Calculated properties

- Si2H6 adsorbed on O-precovered Ru(0001) with 11.8 O atoms per nm², 1.02 nm² surface supercell: rev-vdW-DF2 (remark: it may split as it lands) shortest bond from adsorbate H to surface Ru 1.77 Å, longest Si-H bond length within the adsorbate 1.58 Å, Si-Si bond length within the adsorbate 2.35 Å